SevenNet-l3i5 (machine-learned potential) run on Ag2Al (I4/mmm, no. 139) finished: volume per atom = 17.1 Å³/atom
r²SCAN+SOC run on Al2CoIr (P4/mmm, no. 123) finished: density of states N(E) averaged over approximately E_F ± 0.2 eV = 0.209 states/eV per atom, maximum spin magnetic moment on a single atom = 0.621 Bohr magnetons, maximum absolute local orbital moment = 0.019 Bohr magnetons
MS2 run on Hg3PbS2Se2 (Cmm2, no. 35) finished: enthalpy of formation = -0.16 eV/atom
MACE-MPA-0 (machine-learned potential) run on Ga4Ge3Sr (P4/mmm, no. 123) (remark: doubtful: it relaxed to a cell whose proportions differ from the given one's by over 8%) finished: volume per atom = 23.0 Å³/atom
MACE-MPA-0+D3(BJ) (machine-learned potential) run on CH3F2NOS (P-1), +1% biaxial strain in the (100) plane (remark: doubtful: it relaxed to a cell whose proportions differ from the given one's by over 8%) finished: volume per atom = 12.5 Å³/atom
PET-OMat-S (machine-learned potential) run on Co5Pd4 (I4/mmm, no. 139) finished: C44 = 107.1 GPa, ν_H = 0.289, longitudinal sound speed in the polycrystalline material = 4.992 km s⁻¹, isotropic aggregate V_S = 2.719 km s⁻¹, θ_D^el = 384.0 K
GGA-PBEsol run on Cu2ZnSiS2Se2 (Fmm2), at 4 GPa finished: volume per atom = 18.4 Å³/atom
AM05 run on InLa2Pt4Si3 (P-4m2, no. 115) (remark: doubtful: it includes the strain energy of another functional's geometry) finished: enthalpy of formation = -1.02 eV/atom
DD-RSH-CAM run on FH6NSi (R3m, no. 160) finished: calculated lowest direct bandgap = 9.334 eV
Stillinger-Weber (force field) run on Cd4Hg6TeS3Se6 (Pm) finished: Voigt–Reuss–Hill shear modulus = 24.10 GPa, Hill Young's modulus E_H = 62.97 GPa, ν_H = 0.306, longitudinal sound speed in the polycrystalline material = 3.492 km s⁻¹, isotropic aggregate V_S = 1.845 km s⁻¹, θ_D^el = 203.3 K
PET-OMat-S (machine-learned potential) run on Ga7P4Sb3 (R3m, no. 160), -0.75% isotropic strain within the (11-20) plane finished: E_strain = 1.080 meV/atom, mean in-plane stress σ_∥ (positive = tensile) = -0.941 GPa
DFT-LDA run on TaSn2SSe5 (P3m1), -0.75% biaxial strain in the (0001) plane finished: density of states N(E) averaged over approximately E_F ± 0.2 eV = 0.273 states/eV per atom
GGA-PBEsol run on CdMnSe2 (Cm, no. 8), +1.6% isotropic strain within the (001) plane finished: volume per atom = 26.2 Å³/atom
r²SCAN run on CdLi4N2 (C2/m, no. 12), +1.2% isotropic strain within the (0001) plane finished: longest Li–X distance (X = first-shell neighbor) = 2.498 Å, lattice strain Δd/d_0 of the (0001) planes = -0.327 %
r²SCAN run on In2MoNi12V (I4/mmm, no. 139) finished: density of states N(E) averaged over approximately E_F ± 0.4 eV = 0.737 states/eV per atom
r²SCAN run on CoFe5Pt4 (P4/mmm, no. 123) finished: density of states N(E) averaged over approximately E_F ± 0.2 eV = 0.538 states/eV per atom, electron spin polarization in an energy window around E_F = -52.35 %, Voigt–Reuss–Hill shear modulus = 89.65 GPa, Hill Young's modulus E_H = 236.1 GPa, C11 = 369.2 GPa, C12 = 92.32 GPa